Calculated properties

HSE06 predicts that YCrF6 (R-3) (-1.5% (0001) biaxial strain) (remark: without LO-TO splitting) has a highest-frequency Γ mode without LO–TO splitting of 646 cm⁻¹.